Simulation summary

## GaP/AlAs0.1875P0.8125 heterostructure, strained to Al0.3125Ga0.6875P (001)
HSE06+SOC results
barrier height for electrons going from GaP to AlAs0.1875P0.8125: -0.589 eV
barrier height for holes going from GaP to AlAs0.1875P0.8125: 0.440 eV
calculated bandgap of GaP: 2.195 eV
calculated bandgap of AlAs0.1875P0.8125: 2.046 eV

## film of zircon-type HfSiO4(110) on cubic RuAl(100)
r2SCAN+rVV10 results
remark: this method missed its lab check
out-of-plane electronic dielectric constant of the film: 3.67

## interface between a-Hf0.7La0.3O1.59N0.18 and 4H-SiC
r2SCAN with hybrid band edges results
remark: a learned potential made the glass
barrier height for holes going from 4H-SiC to Hf0.7La0.3O1.59N0.18: 1.424 eV

## film of SiO2(101) (P41212) on rhombohedral Ba3As2O8(0001)
r2SCAN+rVV10 results
work of separation: 1.19 J/m²
shortest distance across the interface: 1.60 Å
interface dipole Δ: 3.78 eV

## NbPd–a-ZrO2 interface
r2SCAN with HSE06 band edges results
remark: a learned potential made the glass; doubtful
p-SBH: 3.841 eV

## Pt3In on Si(001)
r2SCAN with HSE06 band edges results
remark: this method failed its lab check
n-SBH: 0.62 eV
p-SBH: 0.50 eV

## Pnma GeSe(100) on P21212 As2SO6(001)
r2SCAN+rVV10 with HSE06 band edges results
barrier height for holes going from GeSe to As2SO6: 3.00 eV
barrier height for electrons going from As2SO6 to GeSe: -1.39 eV

## film of pyrochlore Gd2Sn2O7(110) on cubic MgTe2(110)
r2SCAN+rVV10 results
work of separation: 0.76 J/m²
shortest distance across the interface: 1.95 Å
interface dipole Δ: -0.28 eV

## interface between a-Y0.6Ti0.4O1.7 and GaN
dielectric-dependent PBE0 results
remark: a learned potential made the glass
calculated band-gap energy of the gate insulator: 5.469 eV

## Im-3m V(100) on P21/c Ag2SiS3(001)
r2SCAN+rVV10 with HSE06 band edges results
remark: this method failed a lab check: a barrier's change between two metals on one substrate
n-SBH: 1.01 eV
p-SBH: 1.50 eV

## cubic ErNiSb(100) covered by orthorhombic RuAs2(101)
r2SCAN+rVV10 with HSE06 band edges results
remark: 4f levels left out
barrier height for holes going from RuAs2 to ErNiSb: -0.24 eV
barrier height for electrons going from ErNiSb to RuAs2: 0.36 eV

## TeO2(100) (paratellurite structure) with an Ag(111) overlayer
r2SCAN+rVV10 with HSE06 band edges results
n-SBH: 1.49 eV

## film of cubic FeCo(110) on orthorhombic SrZrO3(001)
r2SCAN+rVV10 results
remark: this method failed a lab check: work of separation
work of separation: 1.55 J/m²

## film of hexagonal AlB2(0001) on tetragonal Si3Ge(112) [diamond structure (110)]
r2SCAN+rVV10 results
remark: this method failed a lab check: work of separation
work of separation: 2.01 J/m²

## GeSe monolayer in contact with AuAl2(111)
r2SCAN+rVV10 results
remark: the sheet didn't stay whole
energy per unit area to separate the interface into unrelaxed slabs: 1.192 J/m²
interlayer distance: 2.423 Å
work function Φ of the contact: 4.458 eV
vacuum level shift on adding the 2D layer: -0.008 eV

## Cmcm Zr3AlN(001) on Pmmn CuTe(001)
r2SCAN+rVV10 results
work of separation: 1.75 J/m²
shortest distance across the interface: 2.87 Å
ΔΦ (Zr3AlN relative to CuTe): -1.12 eV